Simulation summary

* gas-phase ion-pair formation e⁻ + Cr(C2Me2)(CO)4 → Cr(C2Me2)(CO)3⁻ + CO⁺ + e⁻, C2Me2: 2-butyne: ωB97M-V//ωB97X-D3(BJ) (remark: not checked against measurements) thermochemical threshold energy at 0 K 14.12 eV
* Co (space group P6₃/mmc, #194), pure shear stress on the (11-22) plane in the [11-2-3] direction: r2SCAN (remark: not checked against measurements; the functionals may not fail in the same way; this functional wrongly puts hcp cobalt above fcc, which may make its peak early; the crystal gives way abruptly) engineering shear strain at the peak stress 4.4 %
* amorphous oxide with a metal composition of In:Ga:Zn = 2:1:2, In atom (bonded to 5 O; to 4 O without the defect; 2.52 Å from the defect) at interstitial H (charge -1; as a hydroxyl; nearest metals Zn at 2.4 Å, In at 2.5 Å, Zn at 2.7 Å, In at 2.9 Å and In at 3.0 Å): HSE06 on r²SCAN geometries (remark: such values missed their lab check, which had only other elements; a learned potential made the glass; it may ionize in a larger cell; metals trap two of the electrons, and in HSE06 such forms are almost never as stable as charge +1) quadrupole coupling C_Q of ¹¹⁵In -154 MHz
* fluorine substituting for oxygen in amorphous indium gallium oxide with In:Ga = 3:1, O site originally coordinated by four In atoms at 2.13, 2.21, 2.31 and 2.64 Å: r2SCAN (remark: a learned potential made the glass; not checked against measurements; one site in one model) Fermi level, counted upwards from the conduction band minimum, at which the ion takes two electrons and parts into a neutral O vacancy and a distant ion (charge +1) 1.60 eV
* α-quartz SiO₂ (space group P3₂21, #154), complex of carbon incorporated on the oxygen sublattice and potassium in an interstitial position (C_O–Kᵢ), net spin moment: 0 μB for charge +3, 1 μB for charge +2: DD-r²SCAN (remark: it has rearranged away from the named sites; the same atoms are lower as another defect; the pair isn't bound at some charges; an unsure charge correction; such values missed their lab check) vertical emission energy if radiative (electron capture at charge +3) 5.90 eV, vertical photoionization energy (electron release from charge +2) 10.56 eV, vertical photoionization energy (hole release from charge +3) 4.68 eV
* otherwise H-covered Ge(001)-2×1, reaction Si3H8(g) → SiH(SiH3)2* + H* (dissociative adsorption; SiH(SiH3)2 goes to the Ge atom and H to the Sn atom) at the two atoms of one dimer (bare Ge and bare Sn), 2.56 nm² cell: HSE06-D3(BJ)//r²SCAN+rVV10 with a ωB97M-V cluster correction (remark: not checked against measurements) adsorption energy before reaction (negative if bound) -0.77 eV, reaction energy (from the separated reactants to the product) -1.91 eV
* bare monoclinic ZrO2(-111), surface O atom (bonded to H and 2 Zr; 0.1 Å above the adsorbate-free surface's top heavy atom) beside reacted SiMe3(OH) (split into C3H9OSi (on Zr) and H (on O)), coverage 0.75 per nm²: r²SCAN ΔSCF on r²SCAN+rVV10 geometries (remark: its lab check passed, but had no case like this; other products may be lower) core-level O 1s binding energy (from the vacuum level of the adsorbate-free surface, calibrated to one measured line) 536.54 eV, core-level O 1s binding-energy shift (relative to the substrate's own line) 1.39 eV, initial-state part of the O 1s shift (relative to the substrate's own line) 0.28 eV, final-state (screening) part of the O 1s shift (relative to the substrate's own line) 1.11 eV
* monoclinic HfO₂(001) after fluorination, with 7.6 F atoms/nm² in bridge sites, surface Hf atom (bonded to 4 O and 2 F, and to N of the adsorbate; 1.0 Å below the adsorbate-free surface's top heavy atom) beside intact adsorbed HNMe2, coverage = 0.95/nm2: r²SCAN ΔSCF on r²SCAN+rVV10 geometries (remark: its lab check passed, but had no case like this; one of several forms of this termination; the surface is metastable, as it has a lower form; less sure for a transition metal in a compound) core-level Hf 4f7/2 binding-energy shift (relative to the substrate's own line) -0.02 eV, initial-state part of the Hf 4f7/2 shift (relative to the substrate's own line) -0.27 eV, final-state (screening) part of the Hf 4f7/2 shift (relative to the substrate's own line) 0.25 eV
* O vacancy in the interface region of SiO₂ on relaxed Si₀.₅Ge₀.₅(001), 0.0 Å into the a-SiO₂ from interface 1: HSE06 (remark: one site in one model; shallow levels aren't counted) stable charge across the gap of Si0.5Ge0.5 0.00 e
* N₂H₄(ad) → 2 NH₂(ad) on Mo(110) (CO precoverage: 7.1 nm⁻²), lateral cell area: 1.12 nm²: harmonic transition-state theory on r²SCAN+rVV10//rev-vdW-DF2 (remark: the same calculation in rev-vdW-DF2 missed its lab check on clean surfaces' barriers) log10 of the forward rate constant in s⁻¹ (200 °C) 4.9, log10 of the forward rate constant in s⁻¹ (300 °C) 6.4, log10 of the forward rate constant in s⁻¹ (400 °C) 7.5, log10 of the backward rate constant in s⁻¹ (300 °C, per site at unit coverages) -14.0
* cubic Y2O3 (space group Ia-3), vacancy of Y, on the Y site with 6 O neighbours at a mean 2.28 Å, net spin 0 μB at charge -1 and 1 μB at charge -2, in a metastable form at charge -2: r2SCAN (remark: one charge is never the lowest (negative U)) mass-weighted displacement ΔQ between the charge states (-1/-2) 6.25 amu^½ Å, largest displacement of an atom between the charge states (-1/-2) 0.96 Å
* the reaction AlH2(CH3)* → AlH2* + CH3* on Al-terminated NiAl(100): optB88-vdW//rev-vdW-DF2 (remark: this method puts whole depositions too far uphill) reaction energy (each species adsorbed separately) -0.10 eV
* zinc-blende SiC, complex of boron incorporated on the carbon sublattice and hydrogen in an interstitial position (B_C–Hᵢ), 3C polytype, charge +1, spin 1/2, about C2v symmetry, nucleus: B with 1 H at 1.18 Å and 4 Si at 2.01 to 2.03 Å, part of the defect and with the most spin: HSE06 (remark: probably depends on the cell's size) quadrupole coupling eQVzz/h of ¹¹B -0.99 MHz, field-gradient asymmetry η 0.60, net spin on the atom (in its Voronoi cell) 0.239 electrons, net s spin on the atom (in its PAW sphere) 0.007 electrons, net p spin on the atom (in its PAW sphere) 0.150 electrons
* rutile TiO2 (space group P42/mnm), Al on Ti's site next to Mg on Ti's site, charge 0, spin 1/2, about C1 symmetry, nucleus: O with 3 Ti at 1.92 to 2.03 Å, 2.98 Å from the atom with the most spin: PBEsol on HSE06 geometries (remark: a lower, rearranged state exists) isotropic ¹⁷O hyperfine coupling a -3.96 MHz, axial ¹⁷O hyperfine coupling b (A∥ = a + 2b) -8.22 MHz, quadrupole coupling eQVzz/h of ¹⁷O 1.28 MHz, net spin on the atom (in its Voronoi cell) 0.051 electrons
* the reaction NHN* → N2* + H* on Rh(100): rev-vdW-DF2 (remark: not checked against measurements) reaction energy (each species adsorbed separately) -0.32 eV
* gas-phase addition Mo((CH3)3CN)2Cl2 + CH3OH → Mo((CH3)3CNH)((CH3)3CN)(CH3O)Cl2: ωB97X-D3(BJ) activation entropy at 298 K and 1 bar (from separated reactants, singlet path) -181.5 J/(mol K), zero-point contribution to the activation enthalpy (from separated reactants, singlet path) -4.2 kJ/mol
* ordered Ga₀.₇₅Al₀.₂₅P (space group P-43m, #215), hafnium incorporated on the gallium sublattice (HfGa), alloy with ordered site occupancies: r2SCAN unpaired electrons (charge +1) 0.0, unpaired electrons (charge 0) 1
* MgO, complex of scandium incorporated on the magnesium sublattice and a missing oxygen atom (ScMg–VO), charge 0, spin 1/2, about C2v symmetry, nucleus: O with 6 Mg at 2.07 to 2.11 Å, 4.61 Å from the atom with the most spin, mean of 2 alike: HSE06 isotropic ¹⁷O hyperfine coupling a 4.26 MHz, axial ¹⁷O hyperfine coupling b (A∥ = a + 2b) 0.28 MHz, quadrupole coupling eQVzz/h of ¹⁷O -0.11 MHz, net spin on the atom (in its Voronoi cell) -0.003 electrons, net p spin on the atom (in its PAW sphere) -0.002 electrons
* InP (110) surface, bare before adsorption, with 2.7 × 10¹⁴ Br atoms/cm² adsorbed, A = 1.47 nm² per surface cell: r²SCAN+rVV10 (remark: a rebuilt layer, which a real surface needn't reach) number of broken back bonds in the cell 4
* a-GaZnO (Ga:Zn = 5:1), O atom (bonded to 2 Ga and 1 Zn at 1.80 to 2.15 Å), quenched structure 7, no defects: HSE06 on r²SCAN geometries (remark: such values missed their lab check; a learned potential made the glass) quadrupole coupling C_Q of ¹⁷O -5.02 MHz
* F-terminated Ge(111) (one F per surface Ge atom), etch step (*Ge)GeF3 + H2O(g) → *GeH + GeF3(OH)(g) (H2O breaking the last Ge-Ge back bond; once the site has reacted with 2 F2), 1.25 nm² slab model: RPBE//r²SCAN+rVV10 (remark: r2SCAN+rVV10 missed its lab check on barriers; a higher saddle may lie on the way; an adsorbed atom starts beneath the surface; may include the relief of strain in an etched pit; other bonds change too) reverse barrier (from the adsorbed products) 0.82 eV
* bare AlN(10-10) surface, ordered monolayer of the alcohol C12H26O (R-OH → RO* + H*, R = dodecyl, H* on a surface anion), 3.24 × 10¹⁴ molecules/cm², 1 per cell: rev-vdW-DF2 (remark: this kind of calculation missed its lab check; such tilts were far too large) tilt of the tails from the surface normal 55 degrees
* (0001) face of β-Si₃N₄ bearing 6.0 NH₂ and 6.0 NH per 100 Å², reaction N-Al(NH2)(OiPr)* + NH3 → N-Al(NH2)2* + iPrOH (co-reactant's ligand exchange; following N-H* + AlMe2(OiPr) → N-AlMe(OiPr)* + CH4 and then N-AlMe(OiPr)* + NH3 → N-Al(NH2)(OiPr)* + CH4; the grafted Al is bonded to one N and two NH2 of the surface), lateral cell size 1.50 nm²: rev-vdW-DF2//r²SCAN+rVV10 (remark: r2SCAN+rVV10 missed its lab check on barriers; other bonds change too) activation barrier (from the adsorbed state) 1.56 eV
* ordered AlSb₀.₅As₀.₅ (space group P-4m2, #115), bismuth incorporated on the antimony sublattice (BiSb), alloy with ordered site occupancies: r²SCAN+rVV10 with HSE06 band edges only stable charge 0.00 e
* amorphous oxide with a metal composition of In:Ga:Zn = 2:3:1, O atom (bonded to 3 Ga; 3.36 Å from the defect) at interstitial H (charge +1; as a hydroxyl; nearest metals Ga at 2.3 Å, Ga at 2.5 Å, Ga at 2.5 Å, Ga at 2.9 Å and Zn at 3.0 Å): LAK on r²SCAN geometries (remark: such values missed their lab check; a learned potential made the glass; includes a lasting rearrangement of the glass) quadrupole coupling C_Q of ¹⁷O 4.01 MHz
* near-interface O vacancy with both H and F added, for a-HfO₂ on a-InGaZnO₄, 5.7 Å into the a-HfO₂ from interface 1: TASK (remark: one site in one model; one charge is only metastable; the same calculation in HSE06 missed its lab check) transition level above valence band of amorphous InGaZnO4 (+2/0) 3.07 eV
* cubic Sc₂O₃, calcium incorporated on the scandium sublattice (CaSc), substitutional site 8a, coordination number 6 with O ligands, mean bond length at the site 2.12 Å: HSE06 (remark: not checked against measurements) lowest stable charge -1 e
* gaseous MgPh2, name: diphenylmagnesium: binary-encounter-Bethe (BEB) theory on Hartree-Fock orbitals with an ωB97M-V threshold (remark: this method missed its lab check) peak total electron-impact ionization cross section 29.0 Å²
* BN (space group F-43m, #216), nitrogen-on-boron antisite defect (NB), charge 0, C3v symmetry, atom: the defect's N, with 3 N as neighbours: r2SCAN single-atom (Einstein) wavenumber (stiffest axis, with all other atoms held) 981 cm-1, single-atom (Einstein) wavenumber (middle axis, with all other atoms held) 972 cm-1, single-atom (Einstein) wavenumber (softest axis, with all other atoms held) 513 cm-1
* W₂C (space group P-31m, #162), interstitial germanium (Geᵢ) diffusion: RPBE on r²SCAN geometries (remark: not checked against measurements) migration barrier (within the (001) plane) 0.79 eV, migration barrier (in all three dimensions) 2.28 eV, solution energy at the highest saddle (against bulk Ge) 6.02 eV
* (100) surface of Si₀.₅Ge₀.₅ in the 2×1 reconstruction with one H at each end of every dimer, etch step (*Ge)(*Si)(*SiH)GeH + H2O2(g) → (*Ge)(*SiH)GeH(OH) + *Si(OH) (H2O2 breaking the Ge-Si back bond), Ge site, starting neighbours H 1.54 Å, Si 2.40 Å, Si 2.46 Å, Ge 2.44 Å, the 2.40 Å bond breaks, 1.22 nm² surface cell: r²SCAN+rVV10 (remark: one random arrangement of the alloy) length of the new Ge-O bond in the product 1.84 Å, length of the new Si-O bond in the product 1.65 Å
* bare CoSi2(111), ending in a Si-Co-Si trilayer, surface Co atom (bonded to 7 Si, and to Br and Ti of the adsorbate; 0.3 Å below the adsorbate-free surface's top heavy atom) beside reacted TiBr4 (split into Br3Ti (on Co and Si) and Br (on Co and Si)), coverage 0.91 per nm²: RPBE ΔSCF on r²SCAN+rVV10 geometries (remark: its lab check passed, but had no case like this; its calibration, in a metal, may not carry over; other products may be lower) core-level Co 2p3/2 binding energy (from the Fermi level, calibrated to one measured line) 778.48 eV